## CuCo3(PO4)4 (Pm)
r2SCAN+U results
C11: 90.2 GPa
C12: -7.9 GPa
C13: 21.0 GPa
C22: 231 GPa
C23: -3.5 GPa
C33: 119 GPa